DFT results

crystal & space group & system & theory & volume [Å^3/atom] \\
\hline
VMo3Te2S6 & Pm & +0.8% uniaxial strain along [100] & rVV10 & 20.7 \\
NbBiSn$_{2}$O$_{6}$ & No. 38 & - & r²SCAN & 16.6 \\
GaIn$_{2}$AsSb$_{2}$ & No. 6 & - & GGA-PBE & 32.0 \\
PtWS$_{2}$Se$_{2}$ & No. 164 & - & PBE+D3(BJ) & 19.0 \\